Calculated properties

When the (As(Ga) + Hᵢ) complex in zinc blende gallium arsenide (net spin 1 μB at charge 0 and 0 μB at charge -1) is calculated with HISS (remark: one charge is never the lowest (negative U); such barriers missed their lab check, and real ones can be far lower), the classical electron trapping barrier from configuration-coordinate potential energy curves, defect charge 0 before capture is 0.19 eV and the Marcus barrier for conduction-band electron capture by the 0 charge state is 0.21 eV.